Computed values

aqueous cleavage of the Ge-O bond of Ge(OH)3-OSiH3 (a cluster model of SiGe's oxide) by acetic acid, 3 extra explicit H2O, [etchant] = 1 M, associative pathway by LC-ωPBE-D3(BJ)/SMD//B3LYP-D4 (remark: this method missed its lab check; in ωB97M-V/SMD it lies below a neighboring minimum, so is no barrier from that side) → ΔG‡(TS1) vs. separated reactants (Ge–O formation + H transfer, 25 °C) 38.7 kJ mol⁻¹
the aqueous cleavage of the Ga-O bond of [Ga(OH)3-OSi(OH)3]⁻ (a cluster model of a silicate of Ga) by HCl, 3 further explicit waters, etchant at 1 mol/L, its parts already together, a path on which the metal first binds the new group by LC-ωPBE-D3(BJ)/SMD//B3LYP-D4 (remark: this method missed its lab check; the vibrations don't confirm a saddle; includes the metal's uptake of water; the metal may hold too few waters; forms with a further bridge, which can be much lower, were left out) → G(TS1) − G(separated reactants) for Ga–Cl formation at 25 °C -15.5 kJ mol⁻¹
reaction of H3PO4(aq) with the low-k SiOCH model cluster Si(CH3)(OH)2-OSi(OH)3 that cleaves the Si–O bond, 3 extra explicit H2O, [etchant] = 1 M, associative pathway by PBE0-D3(BJ)/SMD//B3LYP-D4 (remark: this method missed its lab check; in ωB97M-V/SMD it lies below a neighboring minimum, so is no barrier from that side) → G(TS1) − G(separated reactants) for Si–O formation at 25 °C 70.5 kJ mol⁻¹
Si–Si bond hydrolysis by liquid water at the (100)-like SiH2-Si edge site of the H-terminated Si10 cage cluster, direct reaction in pure water with 3 more waters included explicitly, no intermediate adduct by ωB97M-V/SMD//B3LYP-D4 (remark: this method missed its lab check; no saddle was found, so a constrained structure stands in for it) → Gibbs energy of the first transition state relative to the separated reactants (Si-O forms, Si-Si breaks and 2 H transfers, 25 °C) 121.6 kJ/mol
aqueous oxidation of the Si-As bond of SiH2(OH)-AsH2 (a cluster model of arsenic-doped silicon) by H2O2, multistep oxidation in 1 M etchant with 3 extra explicit solvent waters by LC-ωPBE-D3(BJ)/SMD//B3LYP-D4 (remark: this method missed its lab check; in ωB97M-V/SMD it lies below a neighboring minimum, so is no barrier from that side) → ΔG‡(TS1) vs. separated reactants (Si–O formation + H transfer, 25 °C) 67.7 kJ mol⁻¹
aqueous Ge-H hydrolysis of the SiGe model cluster Ge(SiH3)2F-H by H2O, associative pathway in pure water, 3 extra explicit H2O by PBE0-D3(BJ)/SMD//B3LYP-D4 (remark: this method missed its lab check; no saddle was found, so a constrained structure stands in for it) → G(TS1) − G(separated reactants) for Ge–O formation at 25 °C 27.7 kJ mol⁻¹
aqueous oxidation of the Si-Si bond of Si(OSiH3)3-SiH3 (a cluster model of silicon under its native oxide) by HO2⁻, multistep oxidation in 1 M etchant with 3 extra explicit solvent waters by ωB97M-V/SMD//B3LYP-D4 (remark: this method missed its lab check; no saddle was found, so a constrained structure stands in for it) → G(TS1) − G(separated reactants) for Si–O formation at 25 °C 36.4 kJ mol⁻¹
aqueous-phase silicon–germanium bond oxidation of Si(OSiH3)(GeH3)2-GeH3 (a model cluster for SiGe covered by its native oxide) with H2O2 as the oxidant, multistep oxidation in 1 M etchant with 3 extra explicit solvent waters by ωB97M-V/SMD//B3LYP-D4 (remark: this method missed its lab check; in ωB97M-V/SMD it lies below a neighboring minimum, so is no barrier from that side) → Gibbs free energy of the first transition state (Si-O bond formation and 2 H transfers) relative to the separated reactants at 25 °C 81.3 kJ mol⁻¹
the aqueous cleavage of the Si-N bond of SiH-NH at a corner of the cage Si4(NH)6, whose other corners bear H (a cluster model of silicon nitride) by acid hydrolysis with H3O⁺, 3 further explicit waters, etchant at 1 mol/L, associative path by PBE0-D3(BJ)/SMD//B3LYP-D4 (remark: this method missed its lab check; no saddle was found, so a constrained structure stands in for it) → G(TS1) − G(separated reactants) for Si–O formation at 25 °C -5.5 kJ mol⁻¹
Si-Si scission by HF2⁻(aq) (Si model cluster: Si(SiH3)2F-SiH3), 3 extra explicit H2O, [etchant] = 1 M, associative pathway by LC-ωPBE-D3(BJ)/SMD//B3LYP-D4 (remark: this method missed its lab check; no saddle was found, so a constrained structure stands in for it) → G(TS1) − G(separated reactants) for Si–F formation at 25 °C 45.3 kJ mol⁻¹
wet-etch step in which aqueous F⁻ breaks the SiHF-Si bond on a Si(100)-like edge of the H-capped Si10 cage, 3 extra explicit H2O, [etchant] = 1 M, associative pathway by ωB97M-V/SMD//B3LYP-D4 (remark: this method missed its lab check; no saddle was found, so a constrained structure stands in for it; in ωB97M-V/SMD it lies below a neighboring minimum, so is no barrier from that side) → G(TS1) − G(separated reactants) for Si–F formation at 25 °C 31.8 kJ mol⁻¹
HF attack on GeH3-OH in water with cleavage of the Ge-O bond, 3 extra explicit H2O, [etchant] = 1 M, associative pathway by DLPNO-CCSD(T)/CBS//B3LYP-D4 plus ωB97M-V/SMD solvation (remark: this method missed its lab check; in ωB97M-V/SMD it lies below a neighboring minimum, so is no barrier from that side) → Gibbs free energy of the first transition state (Ge-F bond formation and 2 H transfers) relative to the separated reactants at 25 °C 82.7 kJ mol⁻¹, Gibbs free energy change from the isolated reactants to the second transition state (involving 2 H transfers) at 25 °C 83.9 kJ mol⁻¹
aqueous etch step in which the Si-O bond of the Ga-silicate cluster Si(OH)3-OGa(OH)2(H2O) is acid-hydrolyzed with H3O⁺, 3 extra explicit H2O, [etchant] = 1 M, associative pathway by ωB97M-V/C-PCM//B3LYP-D4 (remark: this method missed its lab check; in ωB97M-V/SMD it lies below a neighboring minimum, so is no barrier from that side; includes the metal's uptake of water; the metal may hold too few waters; forms with a further bridge, which can be much lower, were left out) → G(TS1) − G(separated reactants) for Si–O formation at 25 °C 44.0 kJ mol⁻¹
the aqueous cleavage of the Ge-Ge bond of Ge(GeH3)(OH)2-GeH3 (a cluster model of germanium) by HF, 3 further explicit waters, etchant at 1 mol/L, associative path by LC-ωPBE-D3(BJ)/SMD//B3LYP-D4 (remark: this method missed its lab check; in ωB97M-V/SMD it lies below a neighboring minimum, so is no barrier from that side) → Gibbs free energy of the first transition state (Ge-F bond formation and 2 H transfers) relative to the separated reactants at 25 °C 53.7 kJ mol⁻¹
Si–N bond-breaking step in wet etching of silicon nitride by aqueous HF in the presence of H3O⁺ (SiH-NH at one corner of a Si4(NH)6 cage cluster, H at the others), associative mechanism, 3 additional explicit waters, preformed etchant complex at 1 mol/L by r²SCAN-D4/SMD//B3LYP-D4 (remark: this method missed its lab check; in ωB97M-V/SMD it lies below a neighboring minimum, so is no barrier from that side) → Gibbs free energy of the first transition state (Si-F bond formation and 3 H transfers) relative to the separated reactants at 25 °C -23.1 kJ mol⁻¹, G(TS2) − G(separated reactants) for the Si–N bond-breaking step at 25 °C -85.3 kJ mol⁻¹
Ge-H scission by F⁻(aq) (SiGe model cluster: Ge(SiH3)F2-H), 3 extra explicit H2O, [etchant] = 1 M, associative pathway by ωB97M-V/SMD//B3LYP-D4 (remark: this method missed its lab check; no saddle was found, so a constrained structure stands in for it; in ωB97M-V/SMD it lies below a neighboring minimum, so is no barrier from that side) → G(TS1) − G(separated reactants) for Ge–F formation at 25 °C 30.0 kJ mol⁻¹
the aqueous cleavage of the Si-Cl bond of Si(SiH3)3-Cl (a cluster model of silicon after a halogen's etch) by F⁻, 2 further explicit waters, etchant at 1 mol/L, associative path by LC-ωPBE-D3(BJ)/SMD//B3LYP-D4 (remark: this method missed its lab check; no saddle was found, so a constrained structure stands in for it; in ωB97M-V/SMD it lies below a neighboring minimum, so is no barrier from that side) → G(TS1) − G(separated reactants) for Si–F formation at 25 °C 28.1 kJ mol⁻¹
Si-Si bond scission by HF(aq) in SiH(GeH3)(SiH3)-SiH3 (a molecular model of SiGe), 3 extra explicit H2O, [etchant] = 1 M, associative pathway by r²SCAN-D4/SMD//B3LYP-D4 (remark: this method missed its lab check; in ωB97M-V/SMD it lies below a neighboring minimum, so is no barrier from that side) → Gibbs free energy of the first transition state (Si-F bond formation and 2 H transfers) relative to the separated reactants at 25 °C 75.9 kJ mol⁻¹
reaction in which H2O2 in water oxidizes the germanium–silicon bond of the SiGe model cluster GeH(SiH3)F-SiH3, multistep oxidation in 1 M etchant with 3 extra explicit solvent waters by ωB97M-V/SMD//B3LYP-D4 (remark: this method missed its lab check; in ωB97M-V/SMD it lies below a neighboring minimum, so is no barrier from that side) → Gibbs free energy of the first transition state (Si-O bond formation and 2 H transfers) relative to the separated reactants at 25 °C 74.9 kJ mol⁻¹
joint attack of HF and H3O⁺ in water that cleaves the Ge–O bond of GeF3-OSiH3 (a molecular model of SiGe oxide), associative mechanism, 3 additional explicit waters, preformed etchant complex at 1 mol/L by ωB97M-V/C-PCM//B3LYP-D4 (remark: this method missed its lab check; no saddle was found, so a constrained structure stands in for it; in ωB97M-V/SMD it lies below a neighboring minimum, so is no barrier from that side) → ΔG‡(TS1) vs. separated reactants (Ge–F formation + H transfer, 25 °C) 44.4 kJ mol⁻¹
Si–Si bond rupture on H₂O attack in aqueous medium (silicon represented by the cluster SiH2(OH)–SiF3), associative pathway in pure water, 3 extra explicit H2O by ωB97M-V/C-PCM//B3LYP-D4 (remark: this method missed its lab check; in ωB97M-V/SMD it lies below a neighboring minimum, so is no barrier from that side; the vibrations don't confirm a saddle) → G(TS1) − G(separated reactants) for Si–O formation at 25 °C 23.6 kJ mol⁻¹
the aqueous cleavage of the Si-H bond of SiH2(GeH3)-H (a cluster model of SiGe) by HF, 3 further explicit waters, etchant at 1 mol/L, associative path by PBE0-D3(BJ)/SMD//B3LYP-D4 (remark: this method missed its lab check; in ωB97M-V/SMD it lies below a neighboring minimum, so is no barrier from that side) → Gibbs free energy of the first transition state (Si-F bond formation and 2 H transfers) relative to the separated reactants at 25 °C 69.3 kJ mol⁻¹
oxidation by aqueous H2O2 of the Si–Si bond in silicon modeled as a SiH2(OH)–SiH2F cluster, multistep oxidation in 1 M etchant with 3 extra explicit solvent waters by PBE0-D3(BJ)/SMD//B3LYP-D4 (remark: this method missed its lab check; in ωB97M-V/SMD it lies below a neighboring minimum, so is no barrier from that side) → ΔG‡(TS1) vs. separated reactants (Si–O formation + H transfer, 25 °C) 25.0 kJ mol⁻¹
hydrolysis of the Si–O bond in the SiO2 cluster model Si(OSiH3)(OH)2-OSiH3 by H2O in aqueous solution, associative pathway in pure water, 3 extra explicit H2O by LC-ωPBE-D3(BJ)/SMD//B3LYP-D4 (remark: this method missed its lab check; in ωB97M-V/SMD it lies below a neighboring minimum, so is no barrier from that side) → G(TS1) − G(separated reactants) for Si–O formation at 25 °C 53.0 kJ mol⁻¹, Gibbs free energy change from the isolated reactants to the second transition state (involving 2 H transfers) at 25 °C 83.4 kJ mol⁻¹, Gibbs energy ΔG of transition state 3 (hydrogen transfer step) with respect to infinitely separated reactants at 25 °C 78.2 kJ mol⁻¹, fourth transition-state free energy with respect to infinitely separated reactants (silicon–oxygen bond cleavage, 25 °C) 81.3 kJ mol⁻¹